DFT results

r²SCAN gives Cu₂ZnIrO₆ in R3 a sizes of spin moments (with spin-orbit coupling, Ir) of 0.41 μB and a net spin moment (with spin-orbit coupling) of 0.60 μB per formula unit.

r2SCAN+U+rVV10 gives Fr₂Fe₂Cl₇ in Cm a sizes of spin moments (with spin-orbit coupling, Cl) of 0.11 μB.

r2SCAN+rVV10 predicts that Cs₂IrCl₄F₂ in C2/m has a sizes of spin moments (with spin-orbit coupling, Ir) of 0.01 μB.

r²SCAN gives La2CuIrO6 in C2/m a sizes of spin moments (with spin-orbit coupling, Ir) of 0.37 μB.